{"compound": "Sr-Ca-Au-Zn compound SrCaAuZn", "space_group": "Amm2", "system": "(010) facet, 6.5 Å film", "method": "DFT (PBEsol)", "work function [eV]": 3.19}
{"compound": "Ba-Ni-Sn compound BaNiSn", "space_group": "P213", "system": "(001) facet, 3.4 Å film", "method": "optB86b-vdW", "remark": "doubtful", "work function [eV]": 3.41}
{"compound": "ZrTa2Nb3", "space_group": "P4/mmm", "system": "(110) surface, 4.7 Å film", "method": "HSE06 hybrid DFT", "work function [eV]": 4.44}
{"compound": "Cu2Bi2O2SSe", "space_group": "P4mm", "system": "sheet, 1 layer", "method": "r2SCAN+rVV10", "remark": "doubtful", "work function [eV]": 5.96}
{"compound": "Mg-Co-Ga compound MgCo5Ga4", "space_group": "P4/mmm", "system": "(110) facet, 6.1 Å film", "method": "r2SCAN meta-GGA", "remark": "doubtful", "work function [eV]": 4.47}
{"compound": "NaGaSi (sodium gallium silicide)", "space_group": "P63/mmc", "system": "(11-20) facet, 6.1 Å film", "method": "DFT (PBEsol)", "remark": "doubtful", "work function [eV]": 4.16}
{"compound": "Mg-Ga compound Mg3Ga", "space_group": "R-3m", "system": "(0001) facet, 9.9 Å film", "method": "r2SCAN meta-GGA", "remark": "doubtful: the k-mesh, or the interpolation on it, may be too coarse", "work function [eV]": 3.70}
{"compound": "U-Pd-In compound UPdIn", "space_group": "P-62m", "system": "(10-10) facet, 6.2 Å film", "method": "DFT-LDA", "work function [eV]": 3.47}
{"compound": "Mn-Co-Al compound MnCo3Al4", "space_group": "P4/mmm", "system": "(110) facet, 6.0 Å film", "method": "DFT (PBEsol)", "work function [eV]": 4.88}
{"compound": "Ti-Ta-Mo compound Ti2TaMo3", "space_group": "P4mm", "system": "(110) facet, 6.7 Å film", "method": "DFT (PBEsol)", "work function [eV]": 4.65}
{"compound": "Ti-Cr-Ga compound Ti6CrGa5", "space_group": "Immm", "system": "(001) facet, 18.0 Å film", "method": "DFT-LDA", "work function [eV]": 4.18}
{"compound": "W-Mo-Co compound W2Mo2Co", "space_group": "Cm", "system": "(010) facet, 9.4 Å film", "method": "r2SCAN meta-GGA", "work function [eV]": 3.88}
{"compound": "Zn-Al compound ZnAl3", "system": "(110) film, about 8 Å thick ({100} on the underlying cubic axes)", "method": "DFT (PBEsol)", "work function [eV]": 4.47}
{"compound": "Rh4InSe8 (rhodium indium selenide)", "space_group": "F-43m", "system": "(001) facet, 5.3 Å film", "method": "DFT (PBEsol)", "work function [eV]": 4.88}
{"compound": "ordered Sn0.5Ge0.5Se2", "system": "Sb-for-Sn substitution in a sheet, 25% Sb", "method": "r2SCAN meta-GGA", "work function [eV]": 5.52}
{"compound": "Ta4Ga2C (tantalum gallium carbide)", "system": "(100) film, about 7 Å thick (on the ordered crystal's own axes), with Ti for the outermost Ta", "method": "rMS-RPBEl", "work function [eV]": 4.04}
{"compound": "Sc-Pt-Ga-Al compound ScPtGaAl", "space_group": "Cmc21", "system": "(110) facet, 11.5 Å film", "method": "HISS", "work function [eV]": 3.40}
{"compound": "Fe-Co-Ni compound FeCo3Ni3", "space_group": "P63/m", "system": "(0001) facet, 10.0 Å film", "method": "DFT (PBEsol)", "work function [eV]": 5.14}
{"compound": "BaZrPd2Sb2 (barium zirconium palladium antimonide)", "space_group": "P-3m1", "system": "(10-10) facet, 11.8 Å film", "method": "SOGGA", "work function [eV]": 4.10}
{"compound": "TiSbTe", "space_group": "Immm", "system": "(001) facet, 12.9 Å film", "method": "r2SCAN meta-GGA", "work function [eV]": 4.86}
{"compound": "ScTiSi", "space_group": "P4/nmm", "system": "(001) surface, 7.2 Å film", "method": "DFT (PBEsol)", "work function [eV]": 3.16}
{"compound": "Y3ZnGa2", "space_group": "P-3m1", "system": "(10-10) surface, 8.6 Å film", "method": "DFT (PBEsol)", "work function [eV]": 3.44}
{"compound": "Rh-Pt compound Rh5Pt2", "space_group": "I4/mmm", "system": "(101) facet, 8.0 Å film", "method": "DFT (PBEsol)", "work function [eV]": 4.99}
{"compound": "Y-Zr-Zn compound YZrZn2", "space_group": "P4/mmm", "system": "(110) facet, 7.2 Å film", "method": "DFT (PBEsol)", "work function [eV]": 3.68}